Crystal	Space group	Case	Theory	Remark	Result
second intermediate that forms as water, with the help of H3PO4, splits the Si–N bond of the silicon nitride model cluster Si(NHSiH3)F2-NHSiH3 in aqueous solution	-	3 further explicit waters, etchant at 1 mol/L, associative path; at this point: adduct	ωB97M-V/SMD//B3LYP-D4	-	WBI(Si–N_leaving) 0.80; intrinsic atomic orbital partial charge on the central silicon atom 1.90 e; IAO-derived partial atomic charge on the N being displaced -1.18 e; Wiberg index of the Si–O bond just formed 0.60
La3Sn5	#63	r2SCAN-optimized geometry with lattice parameters b < a < c	LAK	-	a-axis ρ₀λ figure of merit in the constant-mean-free-path approximation 29.9 ×10⁻¹⁶ Ω m²; ρλ along the b axis at constant λ 32.4 ×10⁻¹⁶ Ω m²; ρ₀λ product along c (constant mean free path approximation) 21.8 ×10⁻¹⁶ Ω m²; product of bulk resistivity and electron mean free path ρ0λ (constant λ, conductivity averaged over directions) 27.2 ×10⁻¹⁶ Ω m²
low-density amorphous InGaZnO4 (4.75 g/cm³)	-	O atom (bonded to 1 In and 3 Zn at 1.90 to 2.13 Å), defect-free, melt-quenched sample 2	r²SCAN with semicore states	such values missed their lab check; a learned potential made the glass	NQCC C_Q for ¹⁷O 2.93 MHz
monoclinic HfO2(-111) hydroxylated to 2.3 bridged and 2.3 terminal OH groups/nm²	-	O atom (in F4HMoO; bonded to H and Mo, and to Hf of the surface) of the adsorbed product of the step O-MoF5* + H2O → O-MoF4(OH)* + HF (earlier: MoF6 binds at O-H and loses F as HF), θ = 0.76 nm⁻²	r²SCAN on r²SCAN+rVV10 geometries	the product may have lower forms	ground-state partial charge on O from Bader analysis -1.19 e; Bader charge on core-ionised O, counting the hole's positive charge -0.94 e; Bader electrons gained by the adsorbate upon core-hole creation (overestimates the charge transfer) 0.31